Calculated properties

Ba₃WO₆ (R3̄) by HSE -> calculated energy band gap 4.50 eV
YIr₂Ga₂ (I4/mmm) by HSE -> wavenumber of the lowest-lying optical phonon at the Brillouin zone centre (negative if imaginary) 96.14 cm^-1
Pd₂PtSn (P4/mmm) by revTPSS -> N(E) within ~0.4 eV of EF 0.361 states/eV per atom
CaO (Cmcm) by OFR2 -> formation energy from the elements -2.95 eV/atom; vs experimental value: CaO (cubic, Fm-3m): formation enthalpy -635.1 kJ/mol, or -3.291 eV/atom (298 K)